Computed values

Task: estimate the DFT-r2SCAN result for MgHg4S5 [I-4].
Answer: r2SCAN high-frequency relative permittivity 7.72

Task: estimate the DFT-r2SCAN result for SrPbW2O8 [I-4].
Answer: ΔH_f -2.49 eV per atom

Task: estimate the r2SCAN+rVV10 result for Ag2HgSiSe3S [Cm].
Answer: ΔH_f -0.32 eV per atom

Task: estimate the DFT-r2SCAN result for Co2Ir [P-3m1].
Answer: magnetic moment per atom 0.00 μB/atom

Q: What does r2SCAN+rVV10 give for Li3Lu3Pd4Te14 [P3m1]?
A: The V/N is 25.9 Å^3/atom.

Q: What does r2SCAN+D4 give for ThSi2N2 [P-3m1]?
A: The magnetic moment per atom is 0.00 μB/atom.

Task: estimate the r2SCAN+U result for K3MoO5 [P3m1].
Answer: compression modulus 30 GPa

Q: What does DFT-r2SCAN give for a (114)-oriented surface of Bi2TiO5 [P2_1]?
A: The specific surface energy is 0.68 J/m².

Q: What does DFT-r2SCAN give for HfSnO3 [R-3]?
A: The calculated density is 6.37 g cm⁻³, the energy above the convex hull of competing phases is 119 meV atom⁻¹ and the E_coh is 6.35 eV per atom.

Q: What does DFT-r2SCAN give for BiNiO4 [I41md]?
A: The calculated density is 7.89 g cm⁻³, the energy above the convex hull of competing phases is 98 meV atom⁻¹, the E_coh is 3.95 eV per atom and the DOS at the Fermi level is 0.01 per eV per atom.

Task: estimate the r2SCAN+rVV10 result for HgIn2GaSnP5 [C2].
Answer: donor level depth E_C − E_D (hydrogenic model) 4.5 meV, orbit radius of a donor electron in the hydrogenic model 112.8 Å and static permittivity ε_s in the screened Coulomb potential of a point charge 14.3

Task: estimate the DFT-r2SCAN result for Tc3NiPd2 [Pmmn].
Answer: elastic shear modulus 103 GPa and Young's modulus of elasticity 273 GPa

Q: What does r2SCAN+rVV10 give for CsTh2I5 [P-1]?
A: The ΔH_f is -1.34 eV per atom.

Task: estimate the DFT-r2SCAN result for YAg3Sc2S6 [P31m].
Answer: V/N 21.6 Å^3/atom

Task: estimate the DFT-r2SCAN result for Zr3MoN6 [Ia-3].
Answer: V/N 12.5 Å^3/atom

Task: estimate the r2SCAN+U result for a (01-12)-oriented surface of AlMoO3 [R-3].
Answer: specific surface energy 1.61 J/m²

Q: What does DFT-r2SCAN give for Nd2MgGe2 [P4/mbm]?
A: The elastic shear modulus is 52 GPa and the Young's modulus of elasticity is 125 GPa.

Q: What does DFT-r2SCAN give for lanthanum(III) oxide [C2/m]?
A: The ΔH_f is -3.58 eV per atom.
In the lab, La2O3 (P-3m1) shows a formation enthalpy of -1790 kJ/mol (298 K).

Task: estimate the DFT-r2SCAN result for dimolybdenum trisulfide [P2_1/m].
Answer: elastic shear modulus 65 GPa and Young's modulus of elasticity 163 GPa

Q: What does DFT-r2SCAN give for LaInN2 [R-3m] (elements: metals)?
A: The formation energy of the most stable exchange antisite pair is 0.87 eV.

Q: What does r2SCAN+rVV10 give for a (210)-oriented surface of ZnGa2Cl4 [P2_1/c]?
A: The specific surface energy is 0.16 J/m².

Task: estimate the r2SCAN+rVV10 result for LiAgF4 [Cmc21].
Answer: V/N 11.8 Å^3/atom

Task: estimate the DFT-r2SCAN result for HfFe [Fd-3m].
Answer: elastic shear modulus 68 GPa and Young's modulus of elasticity 175 GPa

Task: estimate the DFT-r2SCAN result for Y3Pd4 [R-3].
Answer: compression modulus 99 GPa